First-principles data

Crystal, Case, Functional, Remark, "Zn 2p3/2 BE (vs. E_vac of the adsorbate-free surface, one-point calibration to experiment) [eV]"
hydroxyl-terminated wurtzite ZnO(0001) with bridging OH at a surface density of 5.6 nm⁻², "surface Zn atom (bonded to 4 O; 1.3 Å below the adsorbate-free surface's top heavy atom; Zn-O 1.96 to 2.02 Å; one of 2 alike) beside the adsorbed product of the step O-H* + O-GaMe2* → (O)2GaMe* + CH4 (earlier: GaMe3 binds at O-H and loses Me as CH4), surface concentration Γ = 0.92 nm⁻²", HSE06 ΔSCF on r²SCAN+rVV10 geometries, "its lab check passed, but had no case like this; the slab has an unscreened polarization field; the slab's own field lowers the top's lines by roughly 0.2 eV against the substrate's; its calibration, in a metal, may not carry over; the product may have lower forms", 1023.94